At the B3PW91 level, AgAuSnS2Te (Cc) (remark: doubtful: it includes the strain energy of another functional's geometry) shows an energy of mixing from Ag2SnS2Te and Au2SnS2Te in the Cmc21 structure of 10.89 meV/atom.
At the PBEsol level, Ag3AuSn2S4Te2 (P1) (remark: doubtful: the cell and its end members may not have kept one structure) shows an energy of mixing from Ag2SnS2Te and Au2SnS2Te in the Cmc21 structure of 4.069 meV/atom.